Calculated properties

compound & space group & case & method & result & experimental value \\
\hline
ZnIn2GeN4 & I-4, tetragonal & temperature: 300, grain: 20 & Boltzmann equation in r2SCAN+rVV10 & average lattice thermal conductivity at 300 K from the Boltzmann transport equation with r2SCAN 41.04 W m-1 K-1; r2SCAN BTE phonon thermal conductivity κph in the direction of poorest heat conduction at 300 K 38.53 W m-1 K-1; lattice thermal conductivity anisotropy ratio κ_max/κ_min at 300 K (BTE, r2SCAN) 1.10; mean fractional phonon linewidth at T = 300 K from r²SCAN Boltzmann transport calculations 0.37 %; relative coherence contribution to the lattice thermal conductivity at 300 K (BTE, r2SCAN) 0.18 %; average κ_lat (r2SCAN+vdW, 300 K, grain size 20 nm) 6 W m-1 K-1 & - \\
MgTe (magnesium telluride) & P6_3/mmc, hexagonal & temperature: 300 & Boltzmann equation in r2SCAN+rVV10 & average lattice thermal conductivity at 300 K from the Boltzmann transport equation with r2SCAN 2.31 W m-1 K-1; r2SCAN BTE phonon thermal conductivity κph in the direction of poorest heat conduction at 300 K 2.17 W m-1 K-1; lattice thermal conductivity anisotropy ratio κ_max/κ_min at 300 K (BTE, r2SCAN) 1.19; mean fractional phonon linewidth at T = 300 K from r²SCAN Boltzmann transport calculations 5.41 %; relative coherence contribution to the lattice thermal conductivity at 300 K (BTE, r2SCAN) 8.41 % & - \\
KLuMg6Se2S6 & R-3m, rhombohedral & temperature: 300 & Boltzmann equation in r2SCAN & average lattice thermal conductivity at 300 K from the Boltzmann transport equation with r2SCAN 8.61 W m-1 K-1; lattice thermal conductivity along the least conductive direction at 300 K (r2SCAN) 2.23 W m-1 K-1; r2SCAN anisotropy ratio (max/min) of the lattice thermal conductivity κL at 300 K 5.3; mode-averaged phonon linewidth normalized by frequency at 300 K with the r2SCAN meta-GGA 0.9 %; relative coherence contribution to the lattice thermal conductivity at 300 K (BTE, r2SCAN) 2.42 % & - \\
PtIrTeSe3 & Pnma, orthorhombic & temperature: 300 & Boltzmann equation in r2SCAN & average lattice thermal conductivity at 300 K from the Boltzmann transport equation with r2SCAN 16.69 W m-1 K-1; mode-averaged phonon linewidth normalized by frequency at 300 K with the r2SCAN meta-GGA 0.3 %; relative coherence contribution to the lattice thermal conductivity at 300 K (BTE, r2SCAN) 0.92 % & - \\
BSeCl & P6_3mc, hexagonal & temperature: 300, grain: 20 & Boltzmann equation in r2SCAN+rVV10 & average lattice thermal conductivity at 300 K from the Boltzmann transport equation with r2SCAN 17.87 W m-1 K-1; r2SCAN BTE phonon thermal conductivity κph in the direction of poorest heat conduction at 300 K 1.61 W m-1 K-1; lattice thermal conductivity anisotropy ratio κ_max/κ_min at 300 K (BTE, r2SCAN) 16.19; mean fractional phonon linewidth at T = 300 K from r²SCAN Boltzmann transport calculations 0.88 %; relative coherence contribution to the lattice thermal conductivity at 300 K (BTE, r2SCAN) 0.25 %; orientationally averaged lattice thermal conductivity κ_lat for 20 nm grains at 300 K from the Boltzmann transport equation with r2SCAN 6.19 W m-1 K-1 & - \\
Ca3As2O6 & P2_1/c, monoclinic & temperature: 300 & Boltzmann equation in r2SCAN & average lattice thermal conductivity at 300 K from the Boltzmann transport equation with r2SCAN 1.28 W m-1 K-1; r2SCAN BTE phonon thermal conductivity κph in the direction of poorest heat conduction at 300 K 1.16 W m-1 K-1; lattice thermal conductivity anisotropy ratio κ_max/κ_min at 300 K (BTE, r2SCAN) 1.28; mode-averaged phonon linewidth normalized by frequency at 300 K with the r2SCAN meta-GGA 4.0 %; relative coherence contribution to the lattice thermal conductivity at 300 K (BTE, r2SCAN) 39.05 % & - \\
Sn3As4 & P-43m, cubic & temperature: 300 & Boltzmann equation in r2SCAN & average lattice thermal conductivity at 300 K from the Boltzmann transport equation with r2SCAN 9.81 W m-1 K-1; r2SCAN BTE phonon thermal conductivity κph in the direction of poorest heat conduction at 300 K 9.81 W m-1 K-1; lattice thermal conductivity anisotropy ratio κ_max/κ_min at 300 K (BTE, r2SCAN) 1.00; mean fractional phonon linewidth at T = 300 K from r²SCAN Boltzmann transport calculations 0.46 %; relative coherence contribution to the lattice thermal conductivity at 300 K (BTE, r2SCAN) 0.86 % & - \\
GaAsO4 (gallium arsenate) & Cmmm, orthorhombic & temperature: 300, grain: 20 & Boltzmann equation in r2SCAN & average lattice thermal conductivity at 300 K from the Boltzmann transport equation with r2SCAN 30.90 W m-1 K-1; r2SCAN BTE phonon thermal conductivity κph in the direction of poorest heat conduction at 300 K 13.15 W m-1 K-1; lattice thermal conductivity anisotropy ratio κ_max/κ_min at 300 K (BTE, r2SCAN) 3.13; mean fractional phonon linewidth at T = 300 K from r²SCAN Boltzmann transport calculations 1.09 %; relative coherence contribution to the lattice thermal conductivity at 300 K (BTE, r2SCAN) 0.89 %; r²SCAN κl,avg at T = 300 K and grain size d = 20 nm 10.5 W m-1 K-1 & - \\
LiZr3Co3SnBi2 & P3m1, trigonal & temperature: 300 & Boltzmann equation in r2SCAN+rVV10 & average lattice thermal conductivity at 300 K from the Boltzmann transport equation with r2SCAN 8.65 W m-1 K-1; r2SCAN BTE phonon thermal conductivity κph in the direction of poorest heat conduction at 300 K 8.32 W m-1 K-1; lattice thermal conductivity anisotropy ratio κ_max/κ_min at 300 K (BTE, r2SCAN) 1.06; mean fractional phonon linewidth at T = 300 K from r²SCAN Boltzmann transport calculations 0.50 %; relative coherence contribution to the lattice thermal conductivity at 300 K (BTE, r2SCAN) 1.46 % & - \\
CuV3O8 & P-1, triclinic & temperature: 300 & Boltzmann equation in r2SCAN & average lattice thermal conductivity at 300 K from the Boltzmann transport equation with r2SCAN 3.42 W m-1 K-1; r2SCAN BTE phonon thermal conductivity κph in the direction of poorest heat conduction at 300 K 2.24 W m-1 K-1; lattice thermal conductivity anisotropy ratio κ_max/κ_min at 300 K (BTE, r2SCAN) 2.54; mean fractional phonon linewidth at T = 300 K from r²SCAN Boltzmann transport calculations 2.51 %; relative coherence contribution to the lattice thermal conductivity at 300 K (BTE, r2SCAN) 13.58 % & - \\
LiScO2 (lithium scandate) & Pnma, orthorhombic & temperature: 300, grain: 20 & Boltzmann equation in r2SCAN+rVV10 & average lattice thermal conductivity at 300 K from the Boltzmann transport equation with r2SCAN 5.24 W m-1 K-1; r2SCAN BTE phonon thermal conductivity κph in the direction of poorest heat conduction at 300 K 3.75 W m-1 K-1; lattice thermal conductivity anisotropy ratio κ_max/κ_min at 300 K (BTE, r2SCAN) 1.76; mean fractional phonon linewidth at T = 300 K from r²SCAN Boltzmann transport calculations 3.58 %; relative coherence contribution to the lattice thermal conductivity at 300 K (BTE, r2SCAN) 13.07 %; average κ_lat (r2SCAN+vdW, 300 K, grain size 20 nm) 3.4 W m-1 K-1 & - \\
BaZrTeO6 & P312, trigonal & temperature: 300 & Boltzmann equation in r2SCAN & average lattice thermal conductivity at 300 K from the Boltzmann transport equation with r2SCAN 4.13 W m-1 K-1; lattice thermal conductivity along the least conductive direction at 300 K (r2SCAN) 2.80 W m-1 K-1; r2SCAN anisotropy ratio (max/min) of the lattice thermal conductivity κL at 300 K 1.7; mode-averaged phonon linewidth normalized by frequency at 300 K with the r2SCAN meta-GGA 1.5 %; relative coherence contribution to the lattice thermal conductivity at 300 K (BTE, r2SCAN) 3.62 % & - \\
scheelite-type hafnium germanate & - & temperature: 300 & Boltzmann equation in r2SCAN & average lattice thermal conductivity at 300 K from the Boltzmann transport equation with r2SCAN 12.34 W m-1 K-1; lattice thermal conductivity along the least conductive direction at 300 K (r2SCAN) 9.60 W m-1 K-1; lattice thermal conductivity anisotropy ratio κ_max/κ_min at 300 K (BTE, r2SCAN) 1.43; mean fractional phonon linewidth at T = 300 K from r²SCAN Boltzmann transport calculations 1.09 %; relative coherence contribution to the lattice thermal conductivity at 300 K (BTE, r2SCAN) 3.01 % & - \\
GeSiSe4 & I-4, tetragonal & temperature: 300 & Boltzmann equation in r2SCAN+rVV10 & average lattice thermal conductivity at 300 K from the Boltzmann transport equation with r2SCAN 4.54 W m-1 K-1; lowest directional κL at 300 K (r2SCAN+vdW) 3.90 W m-1 K-1; lattice thermal conductivity anisotropy ratio κ_max/κ_min at 300 K (BTE, r2SCAN) 1.50; mean fractional phonon linewidth at T = 300 K from r²SCAN Boltzmann transport calculations 0.86 %; relative coherence contribution to the lattice thermal conductivity at 300 K (BTE, r2SCAN) 1.13 % & - \\
CdZnSb2 & Pca21 & temperature: 300 & Boltzmann equation in r2SCAN+rVV10 & average lattice thermal conductivity at 300 K from the Boltzmann transport equation with r2SCAN 1.51 W m-1 K-1; r2SCAN BTE phonon thermal conductivity κph in the direction of poorest heat conduction at 300 K 1.42 W m-1 K-1; lattice thermal conductivity anisotropy ratio κ_max/κ_min at 300 K (BTE, r2SCAN) 1.16; mean fractional phonon linewidth at T = 300 K from r²SCAN Boltzmann transport calculations 4.16 %; relative coherence contribution to the lattice thermal conductivity at 300 K (BTE, r2SCAN) 9.13 % & - \\
SnTe (tin(II) telluride) & Pnma, orthorhombic & temperature: 300 & Boltzmann equation in r2SCAN+rVV10 & average lattice thermal conductivity at 300 K from the Boltzmann transport equation with r2SCAN 1.34 W m-1 K-1; r2SCAN BTE phonon thermal conductivity κph in the direction of poorest heat conduction at 300 K 0.63 W m-1 K-1; lattice thermal conductivity anisotropy ratio κ_max/κ_min at 300 K (BTE, r2SCAN) 3.27; mean fractional phonon linewidth at T = 300 K from r²SCAN Boltzmann transport calculations 1.88 %; relative coherence contribution to the lattice thermal conductivity at 300 K (BTE, r2SCAN) 4.37 % & SnTe (Fm-3m): thermal conductivity 9.1 W/(m K) (300 K) \\
HfSnO4 & P2/c & temperature: 300, grain: 20 & Boltzmann equation in r2SCAN & average lattice thermal conductivity at 300 K from the Boltzmann transport equation with r2SCAN 16.65 W m-1 K-1; r2SCAN BTE phonon thermal conductivity κph in the direction of poorest heat conduction at 300 K 13.14 W m-1 K-1; lattice thermal conductivity anisotropy ratio κ_max/κ_min at 300 K (BTE, r2SCAN) 1.46; mean fractional phonon linewidth at T = 300 K from r²SCAN Boltzmann transport calculations 1.07 %; relative coherence contribution to the lattice thermal conductivity at 300 K (BTE, r2SCAN) 1.84 %; r²SCAN κl,avg at T = 300 K and grain size d = 20 nm 5.4 W m-1 K-1 & - \\
lithium niobite (LiNbO2) & - & temperature: 300 & Boltzmann equation in r2SCAN & average lattice thermal conductivity at 300 K from the Boltzmann transport equation with r2SCAN 20.12 W m-1 K-1; lattice thermal conductivity along the least conductive direction at 300 K (r2SCAN) 5.30 W m-1 K-1; lattice thermal conductivity anisotropy ratio κ_max/κ_min at 300 K (BTE, r2SCAN) 5.20; mean fractional phonon linewidth at T = 300 K from r²SCAN Boltzmann transport calculations 1.62 %; relative coherence contribution to the lattice thermal conductivity at 300 K (BTE, r2SCAN) 0.83 % & - \\
Mg2GeO4 (magnesium orthogermanate) & Fd-3m, cubic & temperature: 300 & Boltzmann equation in r2SCAN & average lattice thermal conductivity at 300 K from the Boltzmann transport equation with r2SCAN 34.52 W m-1 K-1; lattice thermal conductivity along the least conductive direction at 300 K (r2SCAN) 34.5 W m-1 K-1; lattice thermal conductivity anisotropy ratio κ_max/κ_min at 300 K (BTE, r2SCAN) 1.00; mean fractional phonon linewidth at T = 300 K from r²SCAN Boltzmann transport calculations 0.76 %; relative coherence contribution to the lattice thermal conductivity at 300 K (BTE, r2SCAN) 1.97 % & - \\
Tl2AlTi(AsO4)3 & P2_13, cubic & temperature: 300 & Boltzmann equation in r2SCAN & average lattice thermal conductivity at 300 K from the Boltzmann transport equation with r2SCAN 1.18 W m-1 K-1; r2SCAN BTE phonon thermal conductivity κph in the direction of poorest heat conduction at 300 K 1.18 W m-1 K-1; lattice thermal conductivity anisotropy ratio κ_max/κ_min at 300 K (BTE, r2SCAN) 1.00; mode-averaged phonon linewidth normalized by frequency at 300 K with the r2SCAN meta-GGA 6.1 %; off-diagonal share of κ_lat at 300 K with the r2SCAN meta-GGA 78 % & - \\
Y3AlTe4Se2 & Cmc21 & temperature: 300 & Boltzmann equation in r2SCAN+rVV10 & average lattice thermal conductivity at 300 K from the Boltzmann transport equation with r2SCAN 2.30 W m-1 K-1; r2SCAN BTE phonon thermal conductivity κph in the direction of poorest heat conduction at 300 K 1.80 W m-1 K-1; lattice thermal conductivity anisotropy ratio κ_max/κ_min at 300 K (BTE, r2SCAN) 1.49; mean fractional phonon linewidth at T = 300 K from r²SCAN Boltzmann transport calculations 1.30 %; relative coherence contribution to the lattice thermal conductivity at 300 K (BTE, r2SCAN) 7.19 % & - \\
IrPTe & Pca2_1, orthorhombic & temperature: 300 & Boltzmann equation in r2SCAN & average lattice thermal conductivity at 300 K from the Boltzmann transport equation with r2SCAN 31.91 W m-1 K-1; r2SCAN BTE phonon thermal conductivity κph in the direction of poorest heat conduction at 300 K 28.51 W m-1 K-1; lattice thermal conductivity anisotropy ratio κ_max/κ_min at 300 K (BTE, r2SCAN) 1.22; mode-averaged phonon linewidth normalized by frequency at 300 K with the r2SCAN meta-GGA 0.2 %; relative coherence contribution to the lattice thermal conductivity at 300 K (BTE, r2SCAN) 0.14 % & - \\
Si5As2 & C2/m, monoclinic & temperature: 300 & Boltzmann equation in r2SCAN & average lattice thermal conductivity at 300 K from the Boltzmann transport equation with r2SCAN 32.16 W m-1 K-1; lattice thermal conductivity along the least conductive direction at 300 K (r2SCAN) 17.5 W m-1 K-1; r2SCAN anisotropy ratio (max/min) of the lattice thermal conductivity κL at 300 K 3.2; mode-averaged phonon linewidth normalized by frequency at 300 K with the r2SCAN meta-GGA 0.4 %; relative coherence contribution to the lattice thermal conductivity at 300 K (BTE, r2SCAN) 0.00 % & - \\
Mg3H4O & R-3m, rhombohedral & temperature: 300 & Boltzmann equation in r2SCAN+rVV10 & average lattice thermal conductivity at 300 K from the Boltzmann transport equation with r2SCAN 18.20 W m-1 K-1; r2SCAN+vdW average phonon linewidth-to-frequency ratio at 300 K 1.4 %; relative coherence contribution to the lattice thermal conductivity at 300 K (BTE, r2SCAN) 1.00 % & - \\